Hf2Pd5Pt5 (space group C2/m)
functional: DFT (r2SCAN)
Bader volume averaged over Hf sites: 11.6 Å3
Bader volume averaged over Pd sites: 15.3 Å3
Bader volume averaged over Pt sites: 17.8 Å3

CaYIrO6 (space group P-31c, no. 163)
functional: DFT (r2SCAN)
Ir local moment: 0.78 μ_B
O local moment: 0.12 μ_B